DFT results

barium plutonate (Pm3̄m, cubic) by r2SCAN => magnetic moment 0.8 Bohr magnetons per atom